formula  symmetry  system  method  remark  result
cubic BAs  F-43m  Ni on B's site, charge +1, no free-carrier scattering, 1e20 defects/cm³  r2SCAN + T-matrix and Boltzmann transport  this method missed its lab check on dopants that give free carriers; rough, as its electronic state depends on the k-points  reduction of the lattice thermal conductivity at 300 K 94 %; added thermal resistivity at 300 K 11 m K/kW
amorphous InGaZnO$_4$ quenched at 270 K/ps  -  O atom (neighbours Ga at 1.88 Å (which has 4 O), Ga at 1.92 Å (4 O), In at 2.23 Å (4 O); 2.97 Å from the defect) at an O vacancy holding one H (charge 0; as H on metal; the missing O was bonded to 1 In and 2 Ga; nearest metals Ga at 1.7 Å, Ga at 1.7 Å, Zn at 2.9 Å, In at 3.4 Å and Zn at 3.5 Å)  DFT-r2SCAN  not checked against measurements; a learned potential made the glass; this form is never the stable one in HSE06  isotropic ¹⁷O hyperfine coupling -56.0 MHz; principal ¹⁷O hyperfine value (smallest in size) -45.6 MHz; principal ¹⁷O hyperfine value (middle in size) -45.7 MHz; principal ¹⁷O hyperfine value (largest in size) -76.7 MHz
a-InGaZnO (In:Ga:Zn = 3:2:1)  -  O atom (bonded to 3 In and 1 Ga; 2.72 Å from the defect) at an O vacancy holding two H (charge +2; as one H on metal and a hydroxyl; the missing O was bonded to 2 In and 1 Ga; nearest metals In at 2.0 Å, In at 2.1 Å, Ga at 2.8 Å, Ga at 3.0 Å and Ga at 3.4 Å)  HSE06 on r2SCAN geometries  such values missed their lab check; a learned potential made the glass; the sign means little, as η is near 1  quadrupole coupling C_Q of ¹⁷O 1.28 MHz
aqueous-phase B–O bond scission by H2O in the B(OH)$_2$–OSi(OH)$_3$ cluster model of borosilicate glass  -  pure water, 6 explicit water molecules added, via the associative pathway  ωB97M-V/C-PCM//B3LYP-D4  this method missed its lab check  Gibbs energy barrier at 25 °C (largest rise from the reactants or any minimum reached first) 43.9 kJ/mol; log10 of the Eyring rate per bond in s⁻¹ (25 °C, in pure water) 5.1
a-InGaZnO (In:Ga:Zn = 1:3:6)  -  Zn atom (bonded to 4 O; 3.04 Å from the defect) at an O vacancy (charge +2; the missing O was bonded to 1 In and 3 Zn; nearest metals Zn at 2.2 Å, Zn at 2.2 Å, Zn at 2.3 Å, In at 2.4 Å and Zn at 3.0 Å)  DFT-r2SCAN  such values missed their lab check; a learned potential made the glass; includes a lasting rearrangement of the glass; the sign means little, as η is near 1  quadrupole coupling C_Q of ⁶⁷Zn 20.0 MHz; field-gradient asymmetry η 0.94
clean α-Al$_2$O$_3$(1-102)  -  O atom (in C2H3O2; bonded to C, and to Al of the surface; accepting an H bond from O; one of 2 alike) of reacted acetic acid (split into C2H3O2 (on Al) and H (on O)), surface concentration Γ = 0.82 nm⁻²  r2SCAN+rVV10  other products may be lower  bond length O-C 1.28 Å; bond length O-Al (to the surface) 1.89 Å; hydrogen-bond length from H to its acceptor (accepted from O) 2.07 Å; height above the adsorbate-free surface's top heavy atom 1.5 Å
amorphous GaZnO_x (Ga/Zn = 1/2)  -  O atom (neighbours Ga at 1.87 Å (which has 4 O), Ga at 1.91 Å (4 O), Ga at 2.01 Å (5 O), Zn at 2.37 Å (4 O); 2.94 Å from the defect) at an O vacancy (charge 0; the missing O was bonded to 1 Ga and 2 Zn; nearest metals Ga at 1.5 Å, Zn at 1.5 Å, Zn at 1.9 Å, Ga at 3.0 Å and Zn at 3.3 Å), smeared by 1 eV, energy axis anchored to the peak position measured for ZnO  r2SCAN with half a core hole  such values missed their lab check; a learned potential made the glass  onset of the O K-edge absorption (where the cross-section reaches 0.25 Mb) 532.77 eV; centroid of the O K-edge absorption (over 528 to 548 eV) 539.24 eV; peak energy of the O K-edge absorption (1st of 3 peaks) 535.4 eV; peak energy of the O K-edge absorption (2nd of 3 peaks) 538.0 eV; peak energy of the O K-edge absorption (3rd of 3 peaks) 543.0 eV
ion-pair production in the gas phase (e + Co(CO)$_2$(NO)(OH$_2$) → Co(CO)$_2$(OH$_2$)⁺ + NO⁻ + e)  -  -  CCSD(T)//ωB97X-D3(BJ)  not checked against measurements; some of this molecule's thresholds have a large triples correction  thermochemical threshold energy at 0 K 8.24 eV
bare (10-10) face of AlN  -  surface N atom (bonded to 3 Al, and to Si of the adsorbate; 0.1 Å above the adsorbate-free surface's top heavy atom; one of 2 alike) beside reacted trisilylamine (split into H7NSi3 (on N) and 2 × H (on Al)), surface concentration Γ = 1.08 nm⁻²  HSE06 ΔSCF on r2SCAN+rVV10 geometries  its lab check passed, but had no case like this; other products may be lower  core-level N 1s binding energy (from the vacuum level of the adsorbate-free surface, calibrated to one measured line) 402.19 eV; core-level N 1s binding-energy shift (relative to the substrate's own line) 1.07 eV
Ti3SiC2  P63/mmc  V migration by the vacancy mechanism, on Si's site, paired with a vacancy of Si  optB86b-vdW on r2SCAN geometries  -  magnetic moment of V (at the transition state) 0.67 μB
bare tetragonal SrTiO3(001), SrO-ended  -  ordered monolayer of the amine C18H39N (R-NH2 → RNH2*, R = octadecyl), 3.3 molecules per nm², 1 per cell  rev-vdW-DF2  this kind of calculation missed its lab check  monolayer thickness (from the uncoated surface's top atom to the molecules', not counting H) 15.3 Å
alpha-Ga$_2$O$_3$  R-3c  $\mathrm{Mg_{Ga}}$, +1 charge state, 1 × 10²⁰ defects per cm³, excluding scattering by free carriers, isotropic average  r2SCAN + T-matrix and Boltzmann transport  this method missed its lab check on dopants that give free carriers; the defect's scattering is probably a little low  lattice thermal conductivity at 300 K (free paths limited by boundaries to 20 nm) 5.33 W/(m K); lattice thermal conductivity at 300 K (free paths limited by boundaries to 100 nm) 8.01 W/(m K); lattice thermal conductivity at 300 K (free paths limited by boundaries to 1000 nm) 11.7 W/(m K)